TaPdZn2(110) surface (#123), t_film = 10.1 Å by PBEsol -> surface energy 1.96 J/m²
RuWO5 (Pmma), (100) surface, 9.6 Å film by mBEEF (remark: doubtful: it includes the strain energy of another functional's geometry) -> surface energy 0.86 J/m²
MnFe3Ni(11-20) surface (#160), t_film = 4.8 Å by MEAM (force field) -> surface energy 2.09 J/m²
BaMgBiH(11-20) surface (#156), t_film = 9.6 Å by PET-OMAD-S (machine-learned potential) -> surface energy 0.57 J/m²
Co5Si(101) surface (#123), t_film = 9.9 Å by r2SCAN -> surface energy 2.48 J/m²
Zr2TiVN4 (R3m), (11-20) surface, 4.6 Å film by PET-OMAD-S (machine-learned potential) -> surface energy 2.70 J/m²
V4Fe5Al(101) surface (#123), t_film = 11.1 Å by PBEsol (remark: doubtful) -> surface energy 3.21 J/m²
Cs3F2Cl(10-10) surface (#164), t_film = 11.4 Å by r2SCAN+D4 -> surface energy 0.38 J/m²
Y3NiAl3Ge2(10-10) surface (#189), t_film = 11.9 Å by GAM -> surface energy 1.31 J/m²
VNi2Al(110) surface (#123), t_film = 5.6 Å by HSE06 (remark: doubtful: it includes the strain energy of another functional's geometry) -> surface energy 2.10 J/m²
Y6N5F(010) surface (#12), t_film = 10.3 Å by r2SCAN+SOC -> surface energy 2.54 J/m²
Ti3SiC (Pnma), (001) surface, 5.9 Å film by r2SCAN -> surface energy 2.46 J/m²